LiNbO3-type lithium metatantalate, tin at the tantalum position (Sn(Ta)), under the most favourable growth conditions for the dopant, Δμ_Sn = -3.41 eV and Δμ_Ta = -8.51 eV relative to the elemental phases | r²SCAN with HSE06 band edges (remark: not checked against measurements) | defect formation energy ΔHD,q (q = +3, EF = EV) -0.46 eV | defect formation energy ΔHD,q (q = +2, EF = EV) 0.66 eV | defect formation energy ΔHD,q (q = +1, EF = EV) 1.67 eV | defect formation energy ΔHD,q (q = -1, EF = EV) 3.06 eV | formation energy ΔEf with the Fermi level at the center of the bandgap 0.34 eV
H2* + O* → OH* + H* on an Si-terminated tetragonal-phase WSi2(112) slab | RPBE//rev-vdW-DF2 (remark: the surface itself rearranges) | reaction barrier referenced to the separately adsorbed reactants 0.83 eV
amorphous SiO2 with 4.1 OH/nm², reaction [C2H5O]* + MoOCl4 → Cl* + [C2H5O]MoOCl3 at a full inhibitor layer of ethanol (bound by EtOH + OH* → C2H5O* + H2O; 3.4 per nm²), 1.45 nm² periodic slab, gas held at 10 Pa | transition-state theory on r²SCAN+rVV10 (remark: not checked against measurements; an unconfirmed saddle; one patch of a glass that a learned potential made; the slab has a lower form; with estimated vibrations) | Arrhenius activation energy referenced to the adsorbed state at 400 °C 1.01 eV | log10(ν / s⁻¹) of the reaction out of the adsorbed state at 400 °C 11.7 | log10(k/s⁻¹) from the adsorbed state at 400 °C 4.1 | log10 kr (reverse reaction, kr in s⁻¹) at 400 °C 5.7 | log10 of the reactive sticking probability at 400 °C -8.7
normal As-As bond close to the interface between Al2O3 and the As-terminated In0.5Ga0.5As(001) surface, 1.2 Å into the In0.5Ga0.5As from interface 1, the upper As-terminated (001) face of In0.5Ga0.5As against Al2O3, total charge 0, reaction: among the atoms of As-As + H2, a step that breaks As-As and H-H and forms As-H and As-H | r²SCAN+rVV10 + transition-state theory with a kT/h prefactor (remark: one path at one site in one model; a more direct path may be much lower; not checked against measurements) | log10 of the forward rate constant (s⁻¹) from the ZPE-corrected barrier at 125 °C 0.8 | log10 of the forward rate constant (s⁻¹) from the ZPE-corrected barrier at 400 °C 6.0 | log10 of the ZPE-corrected reverse rate constant in s⁻¹ at 125 °C 5.7 | log10 of the ZPE-corrected reverse rate constant in s⁻¹ at 400 °C 8.9
lone strontium adatom on suspended monolayer 1H-TaS2 with a tantalum monovacancy | rev-vdW-DF2 (remark: not checked against measurements; the highest hop lies on one face, not in the crossing) | penetration barrier through the sheet from the most stable site 1.17 eV
baddeleyite-type hafnium(IV) oxide, silicon at the hafnium position (Si(Hf)), charge -1, spin 1/2, about C1 symmetry, nucleus: O with 3 Hf at 2.07 to 2.13 Å, 2.76 Å from the atom with the most spin | HSE06 | ¹⁷O A-tensor eigenvalue of smallest magnitude -40.7 MHz | intermediate-magnitude principal value of the ¹⁷O hyperfine tensor -40.9 MHz | ¹⁷O HFC principal value Aii (greatest in magnitude) -54.9 MHz | A_iso^core(¹⁷O) 2.98 MHz
diamond cubic Si [Fd-3m], interstitial Li next to interstitial O, in its lowest form at each charge | DD-r²SCAN | lowest principal elastic dipole moment at charge +1 and EF = Ev (positive sign: defect expands the lattice) 5.9 eV | intermediate principal value of the elastic dipole tensor (positive = expansive) for charge state +1, Fermi level at the VBM 6.2 eV | largest principal value of the elastic dipole tensor in charge state +1 with the Fermi level at the VBM (positive for lattice expansion) 20.3 eV
a-InGaZnO4 (cooling rate 270 K/ps), Ga atom (bonded to 4 O; 2.38 Å from the defect) at interstitial H (charge +1; as a hydroxyl; nearest metals Ga at 2.4 Å, Zn at 2.4 Å, Zn at 2.6 Å, Zn at 2.9 Å and Zn at 3.2 Å) | HSE06 on r²SCAN geometries (remark: such values missed their lab check; a learned potential made the glass) | ⁷¹Ga C_Q 34.9 MHz
cleavage of free RhO(OH)⁺ into RhO and OH with the charge remaining on RhO | ωB97M-V//ωB97X-D3(BJ) (remark: not checked against measurements) | fragmentation energy at 0 K 2.21 eV
Cu2O(100) with 5.6 bridging OH per nm² (a model of copper's native oxide), reaction Ru(EtCp)2 → C14H17Ru* + H* (by C-H scission, and then H2O leaves to the gas; Ru(EtCp)2 = bis(ethylcyclopentadienyl)ruthenium) at a full inhibitor layer of bis(dimethylamino)dimethylsilane (bound by SiMe2(NMe2)2 + H* → SiC4H12N* + C2H7N; 1.4 per nm²), 1.43 nm² cell, gas at 10 Pa | transition-state theory on r²SCAN+rVV10 (remark: not checked against measurements; with estimated vibrations) | log10 of the desorption rate constant of the gaseous product in s⁻¹ at 250 °C 10.5 | log10 of the reactive sticking probability at 250 °C -12.2
W (110), bare, reaction CoCp(CO)2 → C7H4CoO2* + H* (by C-H scission; CoCp(CO)2 = dicarbonyl(cyclopentadienyl)cobalt), in-plane cell area 1.13 nm² | RPBE//r²SCAN+rVV10 (remark: r2SCAN+rVV10 missed its lab check on barriers) | transition-state energy referenced to the reactants at infinite separation -1.32 eV
a-InGaZnO (In:Ga:Zn = 2:1:1), Ga atom (bonded to 4 O; 2.82 Å from the defect) at interstitial H (charge -1; as a hydroxyl; nearest metals In at 2.6 Å, In at 2.7 Å, Zn at 2.8 Å, Ga at 2.8 Å and Zn at 3.2 Å) | r2SCAN (remark: not checked against measurements; a learned potential made the glass; it may ionize in a larger cell; metals trap two of the electrons, and in HSE06 such forms are almost never as stable as charge +1; without the cell's charged background, about 0.2 eV higher per unit of positive charge; with the core hole its sign may differ) | ΔEB(Ga 1s, initial state) with respect to the pristine-film Ga average -0.14 eV | defect-induced initial-state shift in the Ga 1s binding energy of the same atom 0.08 eV
fcc Rh(100) with 14.7 O atoms per nm², deposited at random and annealed, mean of 2 samples, 116 Å² surface cell | r²SCAN + Boltzmann transport (remark: this method missed its lab check) | diffusivity of surface scattering, 1 - p (0 if perfectly specular) 0.612 | Δρ·d per surface, thick-film limit 4.07 μΩ cm nm
H/O/TiN(111) with a full O layer on the next-layer N sites and an H:O ratio of 1:3, H sitting on O, reaction O-H* + Ru(EtCp)(NC4H4) → O-Ru(EtCp)* + pyrrole (Ru(EtCp)(NC4H4) = (ethylcyclopentadienyl)(pyrrolyl)ruthenium), in-plane cell area 0.93 nm² | rev-vdW-DF2//r²SCAN+rVV10 (remark: r2SCAN+rVV10 missed its lab check on barriers; a higher saddle may lie on the way; an unconfirmed saddle) | ΔE‡ (from the adsorbed state) 1.58 eV | transition-state energy referenced to the reactants at infinite separation 0.35 eV
amorphous Si3N4 with 4.3 NH2 and 4.3 NH per nm², reaction N-H* + Ru(acac)3 → N-Ru(acac)2* + Hacac (Ru(acac)3 = tris(acetylacetonato)ruthenium), 2.33 nm² cell, gas at 10 Pa | transition-state theory on optB88-vdW//r²SCAN+rVV10 (remark: r2SCAN+rVV10 missed its lab check on sticking probabilities; its edge-sharing tetrahedra may be unusually reactive; one patch of a glass that a learned potential made; the slab has a lower form) | Arrhenius activation energy referenced to the adsorbed state at 250 °C 1.49 eV | log10(k/s⁻¹) from the adsorbed state at 250 °C -1.7 | log10 kr (reverse reaction, kr in s⁻¹) at 250 °C 7.9 | log10 of the reactive sticking probability at 250 °C -10.0
Mo (110), bare, reaction Si(nPr)(OMe)3 → SiC5H13O2* + CH2O* + H* (in which further bonds part too; Si(nPr)(OMe)3 = trimethoxy(propyl)silane), in-plane cell area 1.12 nm² | RPBE//r²SCAN+rVV10 (remark: r2SCAN+rVV10 missed its lab check on barriers; the adsorbed molecule has a nearly broken bond) | ΔE‡ (from the adsorbed state) 0.64 eV